yttrium palladium zinc silicide (Y3PdZn3Si2) (space group P31m, No. 157), neutral Zn vacancy defect (v_{Zn}), 27-atom cell, from the pure elements; r²SCAN+D3(BJ); ΔE_f 1.7 eV
indium tin selenide (InSnSe3) (space group P-1, No. 2), neutral interstitial Sn (Sn_{i}), 30-atom cell, from the pure elements; HSE06 (remark: doubtful: it includes the strain energy of another functional's geometry); ΔE_f -0.3 eV
indium gallium aluminum phosphide (In3GaAl4P8) (space group Pm, No. 6), neutral P vacancy defect (v_{P}) (site 3 of 8), 32-atom cell, from the pure elements; r²SCAN+D3(BJ) (remark: doubtful: it includes the strain energy of another functional's geometry); ΔE_f 3.6 eV
Rh-Pd-In compound RhPd2In4 (space group I4/mmm, No. 139), neutral C at an interstitial site (C_{i}), 28-atom cell, from the pure elements; PET-OMAD-S (machine-learned potential); ΔE_f 3.9 eV
PtPd14Bi (space group Amm2), neutral Pt-on-Pd antisite (site 2 of 7), 32-atom cell, from the pure elements; HSE06 (remark: doubtful: it includes the strain energy of another functional's geometry); ΔE_f 0.0 eV
In6Ga2N5As3 (space group P3m1, No. 156), neutral O at an interstitial site (O_{i}), 48-atom cell, from the pure elements; PBEsol (remark: doubtful: the cells may differ in a second way, such as a distortion that only some of them made, so their differences needn't come from the stated change); ΔE_f -3.1 eV
Cd5Zn5S8Se2 (space group Cm, No. 8), neutral Se vacancy defect (v_{Se}) (site 2 of 2), 40-atom cell, from the pure elements; LDA (remark: doubtful: it includes the strain energy of another functional's geometry); ΔE_f 3.3 eV
SnSi2Ge3 (space group Pmm2, No. 25), neutral Ge vacancy defect (v_{Ge}) (site 6 of 6), 24-atom cell, from the pure elements; SOGGA11 (remark: doubtful: it includes the strain energy of another functional's geometry); ΔE_f 2.2 eV